C5FeSe5 in C2/c, biaxially strained by -1% in the (100) plane by DFT (r2SCAN) -> computed minimum direct energy gap 1.889 eV
Ta3Mo4 in I4/mmm by DFT (r2SCAN) -> theoretical density 13.33 g/cc, mean NN distance 2.753 Å, a-axis lattice constant 3.203 Å, unit cell dimension c 22.50 Å, mean radius of the first coordination shell around the molybdenum site 2.889 Å
AsS in Fm-3m by DFT (LDA) -> average v_F 11.74 10⁵ m/s
Hf2CrZn in P4/mmm by SCAN -> volume 16.8 Å³/atom
MoW3Se7Te in P3m1 by optB88-vdW -> formation energy -0.51 eV/atom
Cl in Cmce, +2.25% strain along [100], no Poisson relaxation by r2SCAN+D3(BJ) -> conduction-band effective mass 2.92 m0
MnPdPtO6 in P-31m by DFT (r2SCAN) (remark: not the ground state) -> largest local magnetic moment (spin contribution) 3.044 μB
Ti2ZrCo3 in P4/mmm by DFT (r2SCAN) -> formation energy -0.27 eV/atom